Computed values

Crystal	Case	Functional	Remark	Migration barrier into a neighboring Hf vacancy [eV]	Vacancy-hop activation energy relative to Hf self-diffusion (migration barrier difference minus binding energy) [eV]
W on Hf's site in amorphous Hf41Si11N48	mean over sites	r²SCAN	not checked against measurements; a learned potential made the glass; the electronic state varies in some hops; sites were chosen for an easy hop of the host's atom	1.58	0.16